With r²SCAN, we obtain for SrVSbO6 (No. 2) (ordering with P-1 symmetry, 67% of pairs unlike) a ΔEf of -2.39 eV atom⁻¹.
Calculations on SrVO3 (No. 11) with r²SCAN yield a bulk modulus B0 of 85 GPa.
Calculations on SrSnO3 (No. 74) (uniaxial strain ∥ [010]: +2.4%) with mTASK yield an electron effective mass of 0.32 m_0.
Calculations on Y2S3 (No. 70) (biaxial ε∥ = -1%, (001) plane) with r²SCAN yield an electron effective mass of 0.46 m_0.